Simulation summary

Crystal & Case & Functional & Remark & Result \\
\hline
zinc-blende boron phosphide & 300 K, relaxation-time approximation & r²SCAN + Boltzmann transport (3- and 4-phonon and isotope scattering) & - & phonon mean free path at 10% cumulative thermal conductivity 80 nm; phonon mean free path at 50% cumulative thermal conductivity 600 nm; phonon mean free path at 90% cumulative thermal conductivity 8600 nm \\
amorphous Si3N4, surface groups: 4.3 NH2/nm² + 4.3 NH/nm² & reaction [C2H3O2]* + Hf(NEtMe)4 → NEtMe* + [C2H3O2]Hf(NEtMe)3 (Hf(NEtMe)4 = tetrakis(ethylmethylamido)hafnium) at a full inhibitor layer of acetic acid (bound by AcOH + NH2* → C2H3O2* + NH3; 4.3 per nm²), less one molecule per cell,, 1.16 nm² cell, gas at 10 Pa & transition-state theory on rev-vdW-DF2//r²SCAN+rVV10 & not checked against measurements; crowded by its periodic images; from a constrained structure, not a true saddle; its edge-sharing tetrahedra may be unusually reactive; one patch of a glass that a learned potential made; the slab has a lower form; with estimated vibrations & log10(net TOF / s⁻¹) at 150 °C, without competing reactions -19.9; log10(net TOF / s⁻¹) at 250 °C, without competing reactions -17.1; log10(net TOF / s⁻¹) at 350 °C, without competing reactions -15.2 \\
adsorbed antimony cluster of 6 atoms on single-layer MoS2 & lowest form found, unreacted with the surface & HSE06+D3(BJ)//r²SCAN+rVV10 & the same calculation in r2SCAN+rVV10 missed its lab check & energy gain per atom on clustering of isolated adatoms (positive if clustering is favourable) 2.06 eV; average binding energy per atom of the supported cluster, free-atom reference (positive = bound) 2.55 eV; energy to split into supported clusters of 4 and 2 atoms 1.51 eV \\
NH2 on the (110) surface of molybdenum precovered with 2.9 (CH3)3CN species per nm² & 1.75 nm² cell & rev-vdW-DF2 & this method missed its lab check on clean surfaces; the clean surface's cell may differ in width & change in adsorption energy relative to the clean surface (positive = weaker binding) 0.19 eV \\
amorphous multicomponent oxide with In, Ga and Zn cations in a mole ratio of 4:2:3 & O atom (neighbours Ga at 1.85 Å (which has 4 O), Zn at 1.91 Å (4 O), In at 2.14 Å (5 O)), defect-free, quenched sample 3, 1 eV broadening, energy scale calibrated to ZnO's measured peak & r²SCAN with half a core hole & such values missed their lab check; a learned potential made the glass & leading-edge position of the O K-edge XAS at σ_abs = 0.25 Mb 532.07 eV; normalized first moment of the O K-edge XAS spectrum over 528–548 eV 538.84 eV; location of the 1st of 3 maxima in the O K-edge absorption cross-section 534.3 eV; energy position of oxygen K-edge XANES peak 2 of 3 538.7 eV; O K-edge XAS peak energy E_peak (3rd of 3) 540.2 eV \\
AlN(0001) surface terminated by NH2 on three quarters of the top Al and by NH3 on the remaining quarter & reaction N-H* + hexyne → N-(hexyne·H)* (hexyne = 3-hexyne), 1.00 nm² cell & optB88-vdW//r²SCAN+rVV10 & not checked against measurements; the polar slab has an unscreened field & ΔE, separated reactants → adsorbed products, annealed surface -0.42 eV \\
the reaction 4 PtSi(s) + PtCl2(CO)2(g) → 5/2 Pt2Si(s) + SiO2(s) + 2 C(s) + 1/2 SiCl4(g) & - & r²SCAN+rVV10//rev-vdW-DF2 & this method missed its lab check, putting depositions too far uphill & ΔE_rxn (electronic) -8.56 eV; Gibbs free energy change at 200 °C for gaseous reactants and products each at 1 bar -7.54 eV; Gibbs free energy change at 300 °C for gaseous reactants and products each at 1 bar -7.35 eV; Gibbs free energy change at 400 °C for gaseous reactants and products each at 1 bar -7.15 eV \\
a-HfO2 (6.7 OH/nm²) & reaction SiH3Me → SiH2Me* + H* (SiH3Me = methylsilane), 1.19 nm² cell & ωB97M-V//r²SCAN+rVV10 & not checked against measurements; one patch of a glass that a learned potential made; the product is barely a minimum & reaction energy from the separated reactants to the adsorbed products 0.16 eV \\